TlLiS (space group P3m1, trigonal), +2.25% [0001]/[11̄00] shear strain; DFT (PBEsol); energy relative to the unstrained cell 0.176 meV/atom; shear stress 0.111 GPa
B3 beryllium sulfide, uniaxially strained by +1% along [110]; DFT (PBEsol); energy relative to the unstrained cell 0.708 meV/atom; uniaxial stress, positive in tension 1.637 GPa
InGa₃AsBi₃ (space group Amm2, orthorhombic), (001) plane strained biaxially by +1%; DFT-LDA; energy relative to the unstrained cell 1.127 meV/atom; mean in-plane stress, positive in tension 0.645 GPa
Sn₂CdBeSbAs₃ (space group Cm, monoclinic), (001) plane strained biaxially by -2.4%; SevenNet-0 (machine-learned potential); energy relative to the unstrained cell 5.165 meV/atom; mean in-plane stress, positive in tension -1.274 GPa
Ga₂AgLiTe₄ (space group I4̄, tetragonal), uniaxially strained by +3.6% along [110]; Hartree-Fock; energy relative to the unstrained cell 4.764 meV/atom; uniaxial stress, positive in tension 1.231 GPa
Sn₂CaSb (space group P4/mmm, tetragonal), (001) plane strained biaxially by -3%; PET-OMat-S (machine-learned potential); energy relative to the unstrained cell 6.208 meV/atom; mean in-plane stress, positive in tension -1.167 GPa
4H-zinc sulfide, +2.25% [11̄00]/[112̄0] shear strain; DFT (PBEsol); energy relative to the unstrained cell 1.023 meV/atom; shear stress 0.758 GPa
ordered Si₀.₂₅Ge₀.₇₅ (space group R3m, rhombohedral), (0001) plane strained biaxially by +1.5%; rev-vdW-DF2; energy relative to the unstrained cell 5.014 meV/atom; mean in-plane stress, positive in tension 2.244 GPa
WZ indium arsenide, ε_biax = -4.5% in the (0001) plane, all other strains zero; r²SCAN+D4; energy relative to the unstrained cell 57.74 meV/atom; mean in-plane stress, positive in tension -7.986 GPa
ordered GaTe₀.₅Se₀.₅ (space group R3m, rhombohedral), ε_biax = +3% in the (0001) plane, all other strains zero; rev-vdW-DF2; energy relative to the unstrained cell 12.55 meV/atom; mean in-plane stress, positive in tension 2.501 GPa
Si3C (space group P-4m2), +0.8% biaxial strain in the (001) plane; Tersoff (force field) (remark: doubtful: it relaxed to a cell whose proportions differ from the given one's by over 8%); energy relative to the unstrained cell 0.931 meV/atom; mean in-plane stress, positive in tension 1.304 GPa
Sc2CuAgSn2S6 (space group Cm), +1% uniaxial strain along [100]; DFT (PBEsol); energy relative to the unstrained cell 0.249 meV/atom; uniaxial stress, positive in tension 0.385 GPa
TiGeO₄ (space group Cmmm, orthorhombic), uniaxially strained by +0.75% along [001]; BLYP; energy relative to the unstrained cell 0.630 meV/atom; uniaxial stress, positive in tension 2.501 GPa
N (space group P63/mmc), +1.5% uniaxial strain along [11-20]; r²SCAN+D3(BJ); energy relative to the unstrained cell -0.288 meV/atom; uniaxial stress, positive in tension 0.079 GPa
gold, (111) plane strained biaxially by -1.5%; r²SCAN+rVV10 (remark: doubtful); energy relative to the unstrained cell 2.528 meV/atom
CuC2N3 (space group Cmcm), +1% biaxial strain in the (010) plane; DFT-LDA (remark: doubtful: it relaxed to a cell whose proportions differ from the given one's by over 8%); energy relative to the unstrained cell 0.395 meV/atom; mean in-plane stress, positive in tension 0.587 GPa
TaNO (space group I4₁md, tetragonal), (001) plane strained biaxially by +0.75%; PET-OMAD-S (machine-learned potential); energy relative to the unstrained cell 1.550 meV/atom; mean in-plane stress, positive in tension 2.585 GPa
GaHg₂AgTe₄ (space group I4̄2m, tetragonal), (001) plane strained biaxially by -2.4%; BEEF-vdW; energy relative to the unstrained cell 4.385 meV/atom; mean in-plane stress, positive in tension -0.849 GPa
CaZnOS (space group P63mc), +1.5% uniaxial strain along [11-20], other dimensions held; MACE-MPA-0 (machine-learned potential); energy relative to the unstrained cell 1.497 meV/atom; uniaxial stress, positive in tension 1.773 GPa
tantalum pentoxide (space group Cmmm, orthorhombic), +3% [001]/[100] shear strain; CHGNet 0.3.0 (machine-learned potential); energy relative to the unstrained cell 1.839 meV/atom; shear stress 1.389 GPa
ordered Mg₀.₅Cd₀.₅S₀.₅Se₀.₅ (space group Pmm2, orthorhombic), ε_biax = +1.6% in the (010) plane, all other strains zero; DFT (PBEsol); energy relative to the unstrained cell 4.378 meV/atom; mean in-plane stress, positive in tension 1.844 GPa
ordered SnS₀.₂Se₀.₆Te₀.₂ (space group R3m, rhombohedral), uniaxially strained by -0.75% along [0001]; hybrid DFT (HSE06); energy relative to the unstrained cell 0.189 meV/atom; uniaxial stress, positive in tension -0.156 GPa
AlBP₂ (space group P3m1, trigonal), uniaxially strained by +1% along [112̄0]; DFT (r2SCAN); energy relative to the unstrained cell 0.908 meV/atom; uniaxial stress, positive in tension 1.865 GPa
ordered Ba₀.₇₅Ca₀.₂₅Te (space group Cmmm, orthorhombic), (001) plane strained biaxially by +1%; mBEEF; energy relative to the unstrained cell 1.358 meV/atom; mean in-plane stress, positive in tension 0.569 GPa